{"compound": "LaNi4Al", "space_group": "Cmmm", "system": "interstitial H", "method": "r2SCAN", "single-atom hydrogen binding energy in the host [eV]": 0.26, "effective volume of one added hydrogen atom [Å^3]": 3.4, "M_tot(host cell + one H atom) − M_tot(host cell) [μ_B]": 0.00}
{"compound": "ZrNb4AlSn2", "space_group": "I4/mcm, tetragonal", "method": "PBE", "heat of formation [eV atom⁻¹]": -0.26}
{"compound": "ScIr4In4", "space_group": "I-4m2", "method": "r2SCAN", "atomic volume [Å^3/atom]": 18.1}
{"compound": "ThNF (thorium nitride fluoride)", "space_group": "R-3m, rhombohedral", "method": "HSE06", "calculated band gap Eg [eV]": 3.27}
{"compound": "Tl2C2O5", "space_group": "C2/c", "method": "r²SCAN+rVV10", "atomic volume [Å^3/atom]": 15.0}
{"compound": "10^19.7 cm⁻³ Na-doped SnS from growth at 500 °C and anion share 1", "method": "VASP (PBEsol with hybrid band edges)", "remark": "in holes, at the solubility limit", "log10 of the doping limit in cm⁻³": 20.23}
{"compound": "CsMgCl3", "space_group": "P63/mmc", "method": "r²SCAN+rVV10", "atomic volume [Å^3/atom]": 27.4}
{"compound": "DyNi2Sb2", "space_group": "P4/nmm", "system": "(101) surface", "method": "r2SCAN", "r2SCAN molecular adsorption energy of CH4 [eV]": -0.30}